Simulation summary

| Crystal | Symmetry | Method | Electron mass (at 42° from c) [m_e] |
|---|---|---|---|
| VOF₃ | P2₁/c | r2SCAN+rVV10 | 17 |